Computed values

| Formula | Case | Method | Remark | Result |
|---|---|---|---|---|
| near-interface V_O plus Cl for SiO2 on Si3N4 | a-Si3N4 side of interface 1, d = 0.2 Å | DFT-HSE06 | one site in one model; this method missed its lab check | isotropic 29Si hyperfine splitting constant of the atom bearing the most spin density, in the 0 charge state -784.3 MHz |
| V_N near the Si2N2O/Si(001) interface | z = 0.4 Å into a-Si2N2O (z = 0 at interface 1), bonding neighbors: 3 Si | DFT-HSE06 | one site in one model; this method missed its lab check | isotropic 29Si hyperfine splitting constant of the atom bearing the most spin density, in the 0 charge state -919.9 MHz |
| O vacancy with added H near the interface of monoclinic HfO2(001) on amorphous SiO2 | a-SiO2 side of interface 1, d = 2.0 Å | DFT-HSE06 | one site in one model; this method missed its lab check | isotropic 29Si hyperfine splitting constant of the atom bearing the most spin density, in the 0 charge state -1265.8 MHz |
| N_Si + H near the Si4O5N2/Si(001) interface | 2.1 angstroms inside the silicon from interface 1 | DFT-HSE06 | one site in one model; the defect moves or rebonds away from this site; its rebonding leaves an atom further out short of a bond; its depth differs with its charge; this method missed its lab check | isotropic 29Si hyperfine splitting constant of the atom bearing the most spin density, in the -1 charge state -446.6 MHz |